DFT results

LAK on r2SCAN geometries gives a Ga atom (neighbours O at 1.86, 1.87, 1.88 and 1.89 Å; nearest metal Ga at 3.00 Å; 2.06 Å from the defect) at an O vacancy (charge +1; the missing O was bonded to 3 Ga; nearest metals Ga at 1.7 Å, Ga at 1.9 Å, Ga at 2.1 Å, Ga at 2.8 Å and Zn at 3.1 Å) in amorphous gallium-zinc oxide (5:1 Ga:Zn) (remark: not checked against measurements; a learned potential made the glass; the isotropic part lacks core polarization; this form is never the stable one in HSE06) a Fermi contact term of the ⁶⁹Ga nucleus of 36.4 MHz, a smallest-magnitude ⁶⁹Ga A-tensor principal value of 32.3 MHz, a ⁶⁹Ga hyperfine principal value (intermediate in magnitude) of 32.8 MHz and a principal ⁶⁹Ga hyperfine coupling constant of largest magnitude of 44.0 MHz.
DFT (r2SCAN) predicts that a Ga atom (neighbours O at 1.82, 1.86 and 1.91 Å; nearest metal Zn at 2.87 Å; 2.62 Å from the defect) with the most spin in its sphere at an O vacancy holding one H (charge 0; as H on metal; the missing O was bonded to 1 In, 1 Ga and 2 Zn; nearest metals Ga at 1.8 Å, Zn at 2.1 Å, In at 2.4 Å, Zn at 2.6 Å and Ga at 2.6 Å) in a-InGaZnO4 (cooling rate 270 K/ps) (remark: not checked against measurements; a learned potential made the glass; this method's Ga and In couplings were 30 to 70% too small in two measured radicals; the isotropic part lacks core polarization; this form is never the stable one in HSE06) has a Fermi contact term of the ⁶⁹Ga nucleus of 1123 MHz, a smallest-magnitude ⁶⁹Ga A-tensor principal value of 1063 MHz, a ⁶⁹Ga hyperfine principal value (intermediate in magnitude) of 1065 MHz and a principal ⁶⁹Ga hyperfine coupling constant of largest magnitude of 1241 MHz.